DFT results

- D0a Cu₃Al, (001) facet, thickness t = 13.7 Å: GGA-PBE E_surf 1.27 J/m2
- B₂NP in R3m, (112̄0) facet, thickness t = 4.3 Å: PET-OMat-S (machine-learned potential) E_surf 0.88 J/m2
- Ga₂BAs₃ in P3m1, (112̄0) facet, thickness t = 7.7 Å: GGA-PBE E_surf 0.39 J/m2
- Hf₂Si in I4/mcm, (101) facet, thickness t = 6.0 Å: DFT-LDA E_surf 2.48 J/m2
- fluorite-type CoSi₂, (110) facet, thickness t = 5.6 Å: SevenNet-l3i5 (machine-learned potential) E_surf 1.68 J/m2
- NbTa2O6 in P-3m1, (10-10) surface, 6.3 Å film: GGA-PBE E_surf 0.41 J/m2
- Hf₃C₂N in I4/mmm, (001) facet, thickness t = 6.9 Å: GGA-PBEsol E_surf 2.09 J/m2
- tetragonal perovskite SrHfO₃, (100) facet, thickness t = 8.6 Å: GGA-PBEsol E_surf 1.35 J/m2
- In₂GaAs₃ in Imm2, (100) facet, thickness t = 8.5 Å: PET-MAD-S 1.6+D3(BJ) (machine-learned potential) E_surf 0.70 J/m2
- NaCl-type ScS, (110) facet, thickness t = 9.1 Å: CHGNet 0.3.0 (machine-learned potential) E_surf 0.43 J/m2
- HfNbW₂C₃ in R3m, (112̄0) facet, thickness t = 7.9 Å: r²SCAN (remark: doubtful: it includes the strain energy of another functional's geometry) E_surf 3.02 J/m2
- wolframite-type MgWO₄ in P2/c, (010) facet, thickness t = 17.3 Å: GGA-PBEsol (remark: doubtful: it includes the strain energy of another functional's geometry) E_surf 0.59 J/m2